Calculated properties

HSE gives rhombohedral HgCd3STe3 in R3m, #160 a calculated VBM–CBM gap of 1.2 eV.

HSE06@PBE predicts that trigonal MgCdSSe in P3m1, #156 ((0001) biaxial strain, ε∥ = +1.5%, ε⊥ = 0) has a calculated VBM–CBM gap of 2.4 eV.